Simulation summary

LaAg2 (space group Imma) was studied in r²SCAN, where its ρ$_a$(300 K) equals 38 micro-ohm cm, its electrical resistivity along the b axis at 300 K equals 53 micro-ohm cm and its c-axis resistivity at 300 K equals 46 micro-ohm cm. Within r²SCAN, CrB-type SrGe (space group Cmcm) is found to have a ρ$_a$(300 K) of 37 micro-ohm cm, an electrical resistivity along the b axis at 300 K of 100 micro-ohm cm and a c-axis resistivity at 300 K of 22 micro-ohm cm. tetragonal GaIr$_2$BaAs (space group #107) was studied in PBEsol with spin–orbit coupling, where its ρ$_a$(300 K) equals 39 micro-ohm cm and its c-axis resistivity at 300 K equals 18 micro-ohm cm. Within r²SCAN, hexagonal La$_5$Sb$_3$Br (space group #193) is found to have a ρ$_a$(300 K) of 140 micro-ohm cm and a c-axis resistivity at 300 K of 42 micro-ohm cm. Within PBEsol with spin–orbit coupling, rhombohedral Sn$_4$Pt$_2$Pd (space group #166) is found to have a ρ$_a$(300 K) of 9.9 micro-ohm cm and a c-axis resistivity at 300 K of 28 micro-ohm cm. Within r²SCAN, MoPt2-type Ni$_2$V is found to have a ρ$_a$(300 K) of 9.2 micro-ohm cm, an electrical resistivity along the b axis at 300 K of 13 micro-ohm cm and a c-axis resistivity at 300 K of 41 micro-ohm cm. Within GGA-PBEsol, cubic GdLa$_3$O (space group #221) is found to have a ρ$_a$(300 K) of 39 micro-ohm cm, an electrical resistivity along the b axis at 300 K of 52 micro-ohm cm and a c-axis resistivity at 300 K of 52 micro-ohm cm. Ag9ZnIn2 (space group P4/mmm) was studied in r²SCAN, where its ρ$_a$(300 K) equals 6.4 micro-ohm cm and its c-axis resistivity at 300 K equals 8.3 micro-ohm cm. tetragonal Rh$_5$Sc$_2$SiB$_2$ (space group #127) was studied in r²SCAN, where its ρ$_a$(300 K) equals 160 micro-ohm cm and its c-axis resistivity at 300 K equals 10 micro-ohm cm. Within r²SCAN, orthorhombic Mo$_2$C is found to have a ρ$_a$(300 K) of 31 micro-ohm cm, an electrical resistivity along the b axis at 300 K of 43 micro-ohm cm and a c-axis resistivity at 300 K of 30 micro-ohm cm. Experimentally, it has a resistivity of 71 μΩ cm (orthorhombic). tetragonal Al$_2$Pd$_5$U (space group #139) was studied in GGA-PBEsol, where its ρ$_a$(300 K) equals 17 micro-ohm cm and its c-axis resistivity at 300 K equals 31 micro-ohm cm. Within r²SCAN, rhombohedral Zr$_2$B (space group #166) is found to have a ρ$_a$(300 K) of 33 micro-ohm cm and a c-axis resistivity at 300 K of 93 micro-ohm cm. Within PBEsol with spin–orbit coupling, hexagonal IrNiTi (space group #194) is found to have a ρ$_a$(300 K) of 29 micro-ohm cm and a c-axis resistivity at 300 K of 20 micro-ohm cm. hexagonal Zr$_2$HfB$_6$ (space group #191) was studied in r²SCAN, where its ρ$_a$(300 K) equals 4.9 micro-ohm cm and its c-axis resistivity at 300 K equals 5.9 micro-ohm cm. Within r²SCAN, trigonal Sn$_2$Sc$_4$CN (space group #164) is found to have a ρ$_a$(300 K) of 16 micro-ohm cm and a c-axis resistivity at 300 K of 300 micro-ohm cm. LaPd (space group Cmcm) was studied in r²SCAN, where its ρ$_a$(300 K) equals 24 micro-ohm cm, its electrical resistivity along the b axis at 300 K equals 31 micro-ohm cm and its c-axis resistivity at 300 K equals 18 micro-ohm cm. Within r²SCAN, orthorhombic Pr$_4$C$_2$Cl$_5$ (space group #71) is found to have a ρ$_a$(300 K) of 57 micro-ohm cm, an electrical resistivity along the b axis at 300 K of 600 micro-ohm cm and a c-axis resistivity at 300 K of 2200 micro-ohm cm. Within PBEsol with spin–orbit coupling, ThRh (space group Cmcm) is found to have a ρ$_a$(300 K) of 15 micro-ohm cm, an electrical resistivity along the b axis at 300 K of 24 micro-ohm cm and a c-axis resistivity at 300 K of 13 micro-ohm cm. hexagonal InPtLa (space group #189) was studied in r²SCAN, where its ρ$_a$(300 K) equals 87 micro-ohm cm and its c-axis resistivity at 300 K equals 48 micro-ohm cm. Within GGA-PBEsol, HfMn2Al5 (space group I4/mmm) is found to have a ρ$_a$(300 K) of 20 micro-ohm cm and a c-axis resistivity at 300 K of 36 micro-ohm cm. orthorhombic GaY$_2$P (space group #63) was studied in r²SCAN, where its ρ$_a$(300 K) equals 27 micro-ohm cm, its electrical resistivity along the b axis at 300 K equals 240 micro-ohm cm and its c-axis resistivity at 300 K equals 28 micro-ohm cm. hexagonal In$_3$IrRhZr$_3$ (space group #174) was studied in PBEsol with spin–orbit coupling, where its ρ$_a$(300 K) equals 69 micro-ohm cm and its c-axis resistivity at 300 K equals 20 micro-ohm cm. trigonal Zr$_2$HfN$_3$ (space group #164) was studied in r²SCAN, where its ρ$_a$(300 K) equals 16 micro-ohm cm and its c-axis resistivity at 300 K equals 18 micro-ohm cm. Zr3Al4C6 (space group R-3m) was studied in r²SCAN, where its ρ$_a$(300 K) equals 25 micro-ohm cm and its c-axis resistivity at 300 K equals 270 micro-ohm cm.